1. Hf2Si3Bi2 (Pm): r²SCAN+rVV10 total magnetic moment per atom 0.00 μB/atom
2. SnSiO4 (Pnma): r²SCAN+rVV10 total magnetic moment per atom 0.00 μB/atom